Computed values

Calculations on self-trapped holes (a peroxide at charge +2) in amorphous InGaZnO4 (cooled at 3 K/ps) (on atoms within a few Å of an O site at the top of the valence band, originally bonded to Ga at 1.86 Å, Zn at 2.01 Å, Ga at 2.08 Å, Zn at 2.16 Å, Fermi level at the conduction band minimum, against the perfect film) with HISS (remark: a learned potential made the glass; not checked against measurements, and a related check on crystals missed; one site in one model) yield an E_f (q = +2) of 3.96 eV.